DFT results

The yttrium–magnesium complex (Y_Hf–Mg_Hf) in HfZrO₄ (HZO) (Pc) (polar orthorhombic phase, Hf and Zr in alternate (001) planes, charge -1, atom: Mg with 7 O at 1.98 to 2.38 Å, part of the defect) was studied in r2SCAN ΔSCF (remark: such values missed their lab check, which had only other elements; the frozen core may make Mg's shifts 10 to 20% too large), where its core-level Mg 2p binding-energy shift (relative to Mg on Hf's site at charge -2) equals 0.07 eV, its initial-state part of the Mg 2p shift (relative to Mg on Hf's site at charge -2) equals 0.10 eV and its final-state (screening) part of the Mg 2p shift (relative to Mg on Hf's site at charge -2) equals -0.03 eV.
An O atom (bonded to 4 Hf at 2.12 to 2.26 Å; 2.4 Å from the defect's centre; 6.5 Å into the amorphous HfO2 from the interface) at an O vacancy (charge 0; 4.2 Å into the amorphous HfO2 from the interface) in a stack of a-HfO₂/ML-WSe₂ was studied in PBEsol ΔSCF on HSE06+D3(BJ) geometries (remark: atoms' shifts narrowly missed their lab check; one small model of the interface), where its core-level O 1s binding-energy shift (relative to the same atom without the defect) equals 0.24 eV, its initial-state part of the O 1s shift (relative to the same atom without the defect) equals 0.32 eV and its final-state (screening) part of the O 1s shift (relative to the same atom without the defect) equals -0.08 eV.
An O atom (bonded to 1 Ga and 3 Zn; 3.21 Å from the defect) at interstitial H (charge +1; as a hydroxyl; nearest metals Ga at 2.4 Å, Zn at 2.4 Å, Ga at 2.9 Å, Zn at 3.0 Å and In at 3.3 Å) in amorphous indium gallium zinc oxide with an atomic ratio of In:Ga:Zn = 2:1:2 was studied in r²SCAN (remark: such values missed their lab check; a learned potential made the glass), where its quadrupole coupling C_Q of ¹⁷O equals 3.98 MHz and its field-gradient asymmetry η equals 0.51.
An O atom (bonded to 3 In at 2.12 to 2.21 Å) in a-InGaO (In:Ga = 3:1) (defect-free, melt-quenched sample 8) was studied in LAK on r2SCAN geometries (remark: such values missed their lab check; a learned potential made the glass; the sign means little, as η is near 1), where its quadrupole coupling C_Q of ¹⁷O equals 1.86 MHz.
Within r²SCAN, S on O's site next to Zr on Si's site in alpha-quartz SiO2 (P3221) (net spin 0 μB at charge +2 and 1 μB at charge +1, in a metastable form at charge +2) (remark: it has rearranged away from the named sites; one vibration describes it poorly; from an extrapolated curve; such values missed their lab check) is found to have a Huang Rhys factor (charge +2, from the geometry of charge +1) of 38.
Within HSE, C on Al's site next to Zn on Al's site in α-Al2O3 (R-3c) (charge +1, spin 1/2, about C1 symmetry, nucleus: O with 3 Al at 1.77 to 1.87 Å, 2.58 Å from the atom with the most spin) is found to have a net p spin on the atom (in its PAW sphere) of 0.035 electrons.
a shorted metal-ferroelectric-metal structure of Pca2_1 ZrO₂(111) with Ru(0001) as top and bottom electrodes (6 cation planes thick, hcp Ru strained to fit the film, abrupt single-domain model, polarization counted from cubic fluorite, with 1/2 H added for each outermost cation at its top interface, at the top electrode) was studied in PBEsol on r2SCAN+rVV10 geometries (remark: the same calculation in r2SCAN+rVV10 missed its lab check; includes any change in the interface's bonding), where its change in the electron barrier on polarization switching (pointing away from the electrode minus toward it) equals -0.02 eV.
Within r2SCAN+rVV10, the reaction La-O + HBr → La-Br + H-O of one molecule with one La-O bond in La₂Si₂O₇ (amorphous) (attack at the La of one LaO6 unit, on a typical 2.46 Å bond whose leaving O is linked to 1 Si and 2 La at 120° and 132° to it) (remark: this method missed its lab check on reaction energies; a learned potential made the glass; other bonds change too; the search is unsure in glasses with a metal; the molecule falls apart with no barrier; includes a lasting rearrangement of the glass) is found to have a free energy of reaction (each gas at 1 bar, 25 °C) of 0.65 eV, a free energy of reaction (each gas at 1 bar, 400 °C) of 1.25 eV and a free energy of reaction (each gas at 1 bar, 900 °C) of 2.04 eV.